{"formula": "MgZnTe2", "sg": "Pna21", "case": "(010) surface, 13.3 Å film", "xc": "GGA-PBEsol", "E_surf [J m⁻²]": 0.30}
{"formula": "MgRh2Si", "sg": "No. 225", "case": "(110) facet, d_slab = 10.5 Å", "xc": "r2SCAN+D3(BJ)", "E_surf [J m⁻²]": 1.90}